Calculated properties

Crystal & Space group & Theory & Energy of mixing from Rb5AgO2Te and K5AgO2Te in the P4/mmm structure [meV/atom] \\
\hline
Rb3K2AgO2Te & P-4m2 & HSE06 hybrid DFT & 5.913 \\